Calculations on one impact of a neutral 15 eV Ar atom on fluorinated monoclinic HfO2(-111), with 18.3 F per nm² (incident along the normal, on a line that passes 1.14 Å from F 1.0 Å above the top and 1.30 Å from Hf 0.5 Å below the top, slab at 0 K) with r²SCAN molecular dynamics (remark: the total energy wasn't well conserved; one trajectory, not a mean) yield a kinetic energy of all atoms neither sputtered nor reflected at the end of the run (262 fs) of 4.73 eV, a net potential energy gained by the end of the 262 fs simulation of 5.24 eV and an energy transferred to the surrounding solid, modelled by damping, over the full 262 fs trajectory of 2.87 eV.
Calculations on adsorbed F2 on unpassivated Ge(100) with a p(2×2) buckled-dimer reconstruction (coverage 0.78 per nm², reacted: split into 2 × F (on Ge), 1 F-F bond opened) with RPBE-D3//r²SCAN+rVV10 (remark: the same calculation in r2SCAN+rVV10 missed its lab check) yield a reactive chemisorption energy, gas-phase reference (negative = exothermic) of -6.86 eV.